An Al-for-Hf substitution in monoclinic hafnium dioxide in P2₁/c (total magnetic moment 1 μB for q = 0 and 0 μB for q = -1) was studied in DD-r2SCAN (remark: the same atoms are lower as another defect; such values missed their lab check), where its photon energy of vertical emission on electron capture at charge 0, if radiative equals 3.70 eV.